Calculations on a FeMo3(110) slab [Pm-3n] with DFT (PBEsol) yield a surface energy per unit area of 3.38 J/m².